DFT results

Within transition-state theory on optB88-vdW//r2SCAN+rVV10, the reaction benzotriazole → C6H5N3* (with its ring open) on bare Cu(111) (0.88 nm² cell, gas at 10 Pa) (remark: r2SCAN+rVV10 missed its lab check on sticking probabilities; the product can fall back, so it assumes a further step that takes 1 s; with estimated vibrations) is found to have a log10(r_net / s⁻¹) per site at 150 °C, competing reactions neglected of -8.0, a log10(r_net / s⁻¹) per site at 250 °C, competing reactions neglected of -9.1, a log10(r_net / s⁻¹) per site at 350 °C, competing reactions neglected of -9.8 and a log10(r_net / s⁻¹) per site at 450 °C, competing reactions neglected of -10.3.

Within harmonic transition-state theory on r2SCAN+rVV10//rev-vdW-DF2, the splitting of surface-bound CH3C(C)C(C)CH3 into 2 surface-bound CH3CC fragments on the ruthenium/silicon-terminated (110) face of CsCl-type RuSi (remark: the same calculation in rev-vdW-DF2 missed its lab check on barriers) is found to have a log10 kf(200 °C) in s⁻¹ of -6.2, a log10 kf(300 °C) in s⁻¹ of -2.6, a log10 kf(400 °C) in s⁻¹ of 0.0 and a 300 °C reverse rate constant per site at unit coverages, log10(k/s⁻¹) of 3.3.

Within RPBE//r2SCAN+rVV10, the removal of one surface atom as CF4(g) on 4H-SiC(0001), with one H on each top Si atom, after replacing 12.2 H per nm² by F (0.98 nm² cell) (remark: not checked against measurements; a rebuilt layer, which a real surface needn't reach; an upper bound; on the hexagonally stacked one of this polytype's two terraces) is found to have a lowest removal energy found among the sites, with any ligands supplied by the surface of 12.88 eV.

Within r2SCAN + Boltzmann transport with a constant mean free path, Y5Ge3C [P63/mcm, #193] (r2SCAN structure) (remark: this method missed its lab check; so anisotropic that a polycrystal's value can lie far from the mean) is found to have an ordinary RH (B ∥ a, B → 0, 295 K) of 8.03 ×10⁻¹⁰ m³/C, a low-field ordinary Hall coefficient RH at 295 K for B ∥ c of -38.2 ×10⁻¹⁰ m³/C and a direction-averaged ordinary low-field Hall coefficient RH at 295 K (negative for electrons) of -7.37 ×10⁻¹⁰ m³/C.